First-principles data

Ru(dmbd)(CO) adsorbed on Ru(10-15), dmbd: 2,3-dimethylbutadiene
functional: rev-vdW-DF2
nearest-neighbour distance from adsorbate Ru to surface Ru: 2.52 Å
shortest adsorbate-to-substrate C–Ru bond distance: 2.04 Å
longest Ru–C bond in the adsorbed species: 2.14 Å
longest carbon-carbon bond length in the adsorbate: 1.51 Å
d(C–H) in the adsorbate: 1.14 Å
d(C–O) in the adsorbate: 1.19 Å